First-principles data

- WU2 in P6/mmm: PET-OMat, harmonic (on a structure that the potential relaxed and DFT didn't) lowest Γ-point optical phonon frequency from a machine-learned potential (negative if imaginary) 22 1/cm, ML-potential frequency of the top Gamma-point phonon excluding the LO shift 151 1/cm, phonon ω_min over cell-doubling q (ML potential, < 0 if imaginary) 30 1/cm, frequency of the most unstable phonon mode with a machine-learned interatomic potential (negative, or 0 if all modes are stable) 0 1/cm, highest phonon frequency from a machine-learned interatomic potential 187 1/cm, average vibrational frequency calculated with a machine-learned force field 110 1/cm
- MnCo3S8 in R-3: r2SCAN maximum local moment m_max 4.14 μ_B, magnetic polarization J 0.51 T, absolute value of the spin polarization at EF 100 %, lowest energy among non-FM spin configurations, referenced to FM 35 meV per magnetic atom
- Sr3PBr3 in Pm-3m: DD-RSH-CAM with spin-orbit coupling calculated band gap 3.03 eV
- Cd2Zr3B4 in P-3m1: r2SCAN ρ_calc 7.04 g/cc, E_hull (compound itself excluded from the hull) 19 meV/atom, cohesive energy 5.62 eV atom⁻¹, N(EF) 0.22 per eV per atom
- ZnCdTe2 in Pna21: r2SCAN formation energy from the elements -0.56 eV atom⁻¹
- Mn2YH6 in F-43m: r2SCAN ρ_calc 4.63 g/cc, E_hull (compound itself excluded from the hull) -36 meV/atom, cohesive energy 3.11 eV atom⁻¹
- RbGeH3 in P21/m: G0W0 with the Bethe-Salpeter equation (from r²SCAN) lowest direct exciton energy (G0W0+BSE) 3.96 eV, calculated exciton binding energy Eb accounted for in the optical band gap 0.60 eV
- BaTiO3 in P41: r2SCAN shear modulus G 54 GPa, E-modulus 140 GPa [measured: BaTiO3 (P4mm): Young's modulus 110 GPa (298 K, poled ceramic); BaTiO3 (tetragonal, P4mm): shear modulus 67 GPa (293 K, polycrystal average from single-crystal data)]
- NaKSiF6 in F-43m: r2SCAN net magnetization 0.00 μ_B/atom
- RhMnTlSe3 in Cmcm: r2SCAN ρ_calc 7.25 g/cc, E_hull (compound itself excluded from the hull) 77 meV/atom, cohesive energy 3.63 eV atom⁻¹
- AgCs5Te2Se in Cccm: r2SCAN ρ_calc 3.88 g/cc, E_hull (compound itself excluded from the hull) 83 meV/atom, cohesive energy 2.51 eV atom⁻¹
- LiPt2Al in Fm-3m: r2SCAN atomic volume 13.3 Å³ per atom